Ag9Cu (space group P4/mmm) was studied in DFT (PBEsol), where its lowest optical phonon at the zone centre (negative if imaginary) equals 38.31 cm⁻¹.